First-principles data

Task: estimate the r2SCAN+rVV10 result for Bi3Th5(21-30) (P6_3/mcm).
Answer: surface energy 1.1 J m⁻²

Q: What does r2SCAN+rVV10 give for Sc3Zr6Ga2Ge6Te (P-4m2)?
A: The E_form is -0.9 eV atom⁻¹.

Q: What does r²SCAN give for NiNb5Ge3(10-11) (P6_3/mcm)?
A: The surface energy is 2.2 J m⁻².

Task: estimate the r²SCAN result for Hf4KRbSb4ON (P4/mmm).
Answer: volumetric mass density 7.12 g/cc, formation energy with respect to competing phases 29 meV/atom, E_coh 4.94 eV atom⁻¹ and density of states at the Fermi level 0.23 per eV per atom

Q: What does r2SCAN+rVV10 give for Hf4Ge5Se5 (I4/mmm)?
A: The volumetric mass density is 9.01 g/cc, the formation energy with respect to competing phases is 120 meV/atom, the E_coh is 5.23 eV atom⁻¹ and the density of states at the Fermi level is 0.19 per eV per atom.

Q: What does G0W0@r2SCAN give for K2MoO3S (C2/m)?
A: The minimum direct gap from r²SCAN-based G₀W₀ is 5.53 eV and the energy difference between the lowest direct and fundamental quasiparticle gaps (G₀W₀, r²SCAN starting point) is 0.00 eV.

Q: What does r²SCAN give for Pt2Ni9Sb (P-3m1)?
A: The calculated energy band gap is 0.0 eV.

Q: What does r2SCAN+rVV10 give for Na2SO4 (P6_222)?
A: The magnetic moment per atom is 0.0 μB/atom.